Calculated properties

r²SCAN run on wurtzite-structure AlN with 33.3% of its cation sites occupied by Sc, (0001) film at +1% biaxial strain, one quasi-random Al32Sc16N48 cell, single domain (remark: not checked against measurements) finished: d33,f along the film normal = 14.80 pm/V
LDA run on calcium-doped ZrO2 in the polar Pca2_1 phase, Ca on 3.12% of cation sites with compensating V_O on 1.56% of O sites, (001) film at +1% biaxial strain, one quasi-random Zr31CaO63 cell, single domain, axis 1 the long one and 3 along the polarization as counted from fluorite (remark: not checked against measurements) finished: d33,f along the film normal = -5.31 pm/V
LDA run on wurtzite-structure GaN with 33.3% of its cation sites occupied by La, (0001) film at +1% biaxial strain, one quasi-random Ga32La16N48 cell, single domain (remark: the same calculation in r2SCAN+rVV10 missed its lab check) finished: d33,f along the film normal = 7.77 pm/V
GGA-PBEsol run on wurtzite-structure ZnO with 25% of its cation sites occupied by Be, (0001) film at -2% biaxial strain, one quasi-random Zn36Be12O48 cell, single domain (remark: the same calculation in r2SCAN+rVV10 missed its lab check; linear only in small strains) finished: d33,f along the film normal = 2.43 pm/V
GGA-PBEsol run on polar orthorhombic (Pca21) Hf0.5Zr0.5O2 with Ce on 12.5% of the cation sites, (111) film at +2% biaxial strain, one quasi-random Hf14Zr14Ce4O64 cell, single domain, axis 1 the long one and 3 along the polarization as counted from fluorite (remark: not checked against measurements) finished: d33,f along the film normal = -0.99 pm/V
r²SCAN run on wurtzite ZnO with Mg on 50% of the cation sites, (0001) film at -1% biaxial strain, one quasi-random Zn24Mg24O48 cell, single domain (remark: the same calculation in r2SCAN+rVV10 missed its lab check) finished: d33,f along the film normal = 6.32 pm/V
LDA run on wurtzite-structure Al0.67Sc0.33N with 8.33% of its cation sites occupied by B, (0001) film at 0% biaxial strain, one quasi-random Al28Sc16B4N48 cell, single domain (remark: the same calculation in r2SCAN+rVV10 missed its lab check) finished: d33,f along the film normal = 14.57 pm/V
LDA run on polar orthorhombic (Pca21) HfO2 with Ba on 3.12% of the cation sites and compensating vacancies on 1.56% of the O sites, (001) film at +1% biaxial strain, one quasi-random Hf31BaO63 cell, single domain, axis 1 the long one and 3 along the polarization as counted from fluorite (remark: not checked against measurements) finished: d33,f along the film normal = -4.84 pm/V
r²SCAN run on gadolinium-doped Hf0.5Zr0.5O2 in the polar Pca2_1 phase, Gd on 6.25% of cation sites with compensating V_O on 1.56% of O sites, (001) film at -3% biaxial strain, one quasi-random Hf15Zr15Gd2O63 cell, single domain, axis 1 the long one and 3 along the polarization as counted from fluorite (remark: not checked against measurements; functionals disagree widely) finished: d33,f along the film normal = -1.37 pm/V
GGA-PBEsol run on wurtzite AlN with Zn on 8.33% of the cation sites and Ti on 8.33% of the cation sites, (0001) film at -3% biaxial strain, one quasi-random Al40Zn4Ti4N48 cell, single domain (remark: the same calculation in r2SCAN+rVV10 missed its lab check) finished: d33,f along the film normal = 2.95 pm/V
r²SCAN run on scandium-doped HfO2 in the polar Pca2_1 phase, Sc on 6.25% of cation sites with compensating V_O on 1.56% of O sites, (001) film at +1% biaxial strain, one quasi-random Hf30Sc2O63 cell, single domain, axis 1 the long one and 3 along the polarization as counted from fluorite (remark: not checked against measurements) finished: d33,f along the film normal = -3.80 pm/V
r²SCAN+rVV10 run on wurtzite-structure AlN with 8.33% of its cation sites occupied by Lu, (0001) film at -3% biaxial strain, one quasi-random Al44Lu4N48 cell, single domain (remark: this method missed its lab check) finished: d33,f along the film normal = 2.63 pm/V
r²SCAN run on gadolinium-doped HfO2 in the polar Pca2_1 phase, Gd on 6.25% of cation sites with compensating V_O on 1.56% of O sites, (001) film at -2% biaxial strain, one quasi-random Hf30Gd2O63 cell, single domain, axis 1 the long one and 3 along the polarization as counted from fluorite (remark: not checked against measurements) finished: d33,f along the film normal = -1.82 pm/V
LDA run on wurtzite Al0.67Sc0.33N with La on 16.7% of the cation sites, (0001) film at -2% biaxial strain, one quasi-random Al24Sc16La8N48 cell, single domain (remark: the same calculation in r2SCAN+rVV10 missed its lab check) finished: d33,f along the film normal = 9.22 pm/V
GGA-PBEsol run on polar orthorhombic (Pca21) HfO2, (001) film at +1% biaxial strain, single domain, axis 1 the long one and 3 along the polarization as counted from fluorite (remark: not checked against measurements) finished: d33,f along the film normal = -4.39 pm/V
LDA run on strontium-doped ZrO2 in the polar Pca2_1 phase, Sr on 3.12% of cation sites with compensating V_O on 1.56% of O sites, (001) film at +2% biaxial strain, one quasi-random Zr31SrO63 cell, single domain, axis 1 the long one and 3 along the polarization as counted from fluorite (remark: not checked against measurements) finished: d33,f along the film normal = -6.87 pm/V
GGA-PBEsol run on wurtzite-structure AlN with 33.3% of its cation sites occupied by Y, (0001) film at -2% biaxial strain, one quasi-random Al32Y16N48 cell, single domain (remark: the same calculation in r2SCAN+rVV10 missed its lab check) finished: d33,f along the film normal = 7.20 pm/V
GGA-PBEsol run on wurtzite Al0.75Sc0.25N with Zr on 6.25% of the cation sites and compensating vacancies on 2.08% of the cation sites, (0001) film at -1% biaxial strain, one quasi-random Al32Sc12Zr3N48 cell, single domain (remark: the same calculation in r2SCAN+rVV10 missed its lab check) finished: d33,f along the film normal = 12.93 pm/V
LDA run on polar orthorhombic (Pca21) HfO2 with Gd on 12.5% of the cation sites and compensating vacancies on 3.12% of the O sites, (111) film at +2% biaxial strain, one quasi-random Hf28Gd4O62 cell, single domain, axis 1 the long one and 3 along the polarization as counted from fluorite (remark: not checked against measurements; the polar phase is strongly distorted; functionals disagree widely) finished: d33,f along the film normal = 5.26 pm/V
r²SCAN+rVV10 run on wurtzite-structure GaN with 33.3% of its cation sites occupied by Y, (0001) film at +2% biaxial strain, one quasi-random Ga32Y16N48 cell, single domain (remark: this method missed its lab check) finished: d33,f along the film normal = 10.59 pm/V
r²SCAN+rVV10 run on yttrium-doped ZrO2 in the polar Pca2_1 phase, Y on 6.25% of cation sites with compensating V_O on 1.56% of O sites, (001) film at -2% biaxial strain, one quasi-random Zr30Y2O63 cell, single domain, axis 1 the long one and 3 along the polarization as counted from fluorite (remark: not checked against measurements; functionals disagree widely) finished: d33,f along the film normal = -2.39 pm/V
r²SCAN+rVV10 run on zinc-doped ZrO2 in the polar Pca2_1 phase, Zn on 3.12% of cation sites with compensating V_O on 1.56% of O sites, (001) film at 0% biaxial strain, one quasi-random Zr31ZnO63 cell, single domain, axis 1 the long one and 3 along the polarization as counted from fluorite (remark: not checked against measurements) finished: d33,f along the film normal = -4.10 pm/V
r²SCAN run on aluminum-doped Hf0.5Zr0.5O2 in the polar Pca2_1 phase, Al on 6.25% of cation sites with compensating V_O on 1.56% of O sites, (111) film at +1% biaxial strain, one quasi-random Hf15Zr15Al2O63 cell, single domain, axis 1 the long one and 3 along the polarization as counted from fluorite (remark: not checked against measurements) finished: d33,f along the film normal = -1.57 pm/V
GGA-PBEsol run on ZrO2:(Al,F) in the polar Pca2₁ phase, 12.5% cation-site Al and 6.25% anion-site F, stress-free, one quasi-random Zr28Al4O60F4 cell, single domain, axis 1 the long one and 3 along the polarization as counted from fluorite (remark: not checked against measurements; the polar phase is strongly distorted; a more distorted form of the stress-free polar phase is lower) finished: thin-film piezoelectric coefficient d33,f along c, substrate-clamped = -8.30 pm/V